crystal & case & theory & remark & Al 2p chemical shift due to initial-state effects, relative to the same atom in the defect-free system [eV] \\
\hline
pseudomorphic Al0.25Ga0.75N on GaN(0001) & Al atom (bonded to 3 N at 1.88 to 1.89 Å; 1.9 Å from the defect's centre; 1.0 Å into the Al0.25Ga0.75N from the interface at the N face (000-1) of GaN) at an N vacancy (charge 0; spin moment 1 μB; 0.9 Å into the GaN from the interface at the N face (000-1) of GaN) in a stack & PBEsol ΔSCF on HSE06 geometries & atoms' shifts narrowly missed their lab check; one small model of the interface; the alloy is an ordered stand-in; the frozen core made Al's shifts 12% off in test molecules & 0.72 \\